When Si on the Hf site paired with N on the O site (Si_Hf–N_O) in m-hafnium oxide is calculated with r2SCAN, the binding energy of the complex for (N_O-Si_Hf) (q = +2) formed from N_O (q = +2) + Si_Hf (q = 0) (> 0 is attractive) is 1.79 eV and the binding energy of the complex for (N_O-Si_Hf) (q = -1) formed from N_O (q = -1) + Si_Hf (q = 0) (> 0 is attractive) is 0.46 eV.